Simulation summary

In7PbO12 (P1), middle pair by HSE (remark: doubtful: it includes the strain energy of another functional's geometry) => energy change ΔE on forming the pair from isolated defects -0.885 eV
Rb5RaK4Cu2Sb4 (Cm), well-separated dopants by GGA-PBEsol (remark: doubtful) => energy change ΔE on forming the pair from isolated defects 0.386 eV
NbGa5Se9 (P1), close pair by WC (remark: doubtful: it includes the strain energy of another functional's geometry) => energy change ΔE on forming the pair from isolated defects -1.609 eV
Cd4Zn3SeS6 (C2), dopant pair: middle by GGA-PBEsol => energy change ΔE on forming the pair from isolated defects 0.005 eV
Cd5HgSbSe5 (R3), far pair by r2SCAN+D3(BJ)-ATM => energy change ΔE on forming the pair from isolated defects -0.031 eV
V4O9Br (P1), well-separated dopants by PET-OMat-S (machine-learned potential) => energy change ΔE on forming the pair from isolated defects 0.816 eV
Ta2Mo2SSe6I (Cm), far pair by r2SCAN+D3(BJ) => energy change ΔE on forming the pair from isolated defects 0.170 eV
In7SnAs5Sb (P1), well-separated dopants by r2SCAN+rVV10+SOC (remark: doubtful: it includes the strain energy of another functional's geometry) => energy change ΔE on forming the pair from isolated defects -0.044 eV
In7NiSe8 (Cm), middle pair by rVV10 (remark: doubtful: the cells may differ in a second way, such as a distortion that only some of them made, so their differences needn't come from the stated change) => energy change ΔE on forming the pair from isolated defects -0.539 eV
yttrium tantalum selenide YTa7Se4 (Imm2), well-separated dopants by HSE12 (remark: doubtful: it includes the strain energy of another functional's geometry) => energy change ΔE on forming the pair from isolated defects -3.190 eV
Cd2Al7GeAs8S2 (Cm), well-separated dopants by MACE-MPA-0 (machine-learned potential) => energy change ΔE on forming the pair from isolated defects 0.323 eV
strontium copper silver arsenide Sr2Cu7AgAs4 (Pm), dopant pair: middle by DFT-LDA (remark: doubtful: it includes the strain energy of another functional's geometry) => energy change ΔE on forming the pair from isolated defects -0.048 eV
Ir-Pt-Ag compound IrPt11Ag4 (Ama2), well-separated dopants by PET-OMat-S (machine-learned potential) => energy change ΔE on forming the pair from isolated defects -0.006 eV
magnesium palladium gold phosphide Mg4Pd9AuP4 (Cmmm), dopant pair: middle by r²SCAN (remark: doubtful) => energy change ΔE on forming the pair from isolated defects -0.010 eV
Cu10Sn5Te13I2 (P1), close pair by HSE (remark: doubtful: it includes the strain energy of another functional's geometry) => energy change ΔE on forming the pair from isolated defects -0.005 eV
Zn8CS7 (P63mc), well-separated dopants by r²SCAN (remark: doubtful) => energy change ΔE on forming the pair from isolated defects -0.091 eV
Hf-Zr-Al compound HfZr5Al6 (Imm2), close dopant pair by BEEF-vdW (remark: doubtful: it includes the strain energy of another functional's geometry) => energy change ΔE on forming the pair from isolated defects 0.003 eV
YMg7C8N16 (C2/m), middle pair by OFR2 (remark: doubtful: it includes the strain energy of another functional's geometry) => energy change ΔE on forming the pair from isolated defects -1.898 eV
Pd-Pt-Au compound Pd13Pt2Au18 (P1), close dopant pair by MACE-MPA-0 (machine-learned potential) => energy change ΔE on forming the pair from isolated defects 0.066 eV
Ga6Al3As5TeSb3 (P31m), middle pair by r²SCAN => energy change ΔE on forming the pair from isolated defects 0.011 eV
Ge23Se (P1), well-separated dopants by DFT-LDA (remark: doubtful: it includes the strain energy of another functional's geometry) => energy change ΔE on forming the pair from isolated defects -0.324 eV
Fr5RbH2Cl4 (P3m1), well-separated dopants by GGA-PBEsol => energy change ΔE on forming the pair from isolated defects 0.025 eV
hafnium zirconium tantalum nitride Hf9Zr13Ta2N24 (P31m), dopant pair: middle by HSE (remark: doubtful: it includes the strain energy of another functional's geometry) => energy change ΔE on forming the pair from isolated defects -0.006 eV
Sn6Ge14As (Cm), middle pair by GGA-PBEsol (remark: doubtful) => energy change ΔE on forming the pair from isolated defects 0.372 eV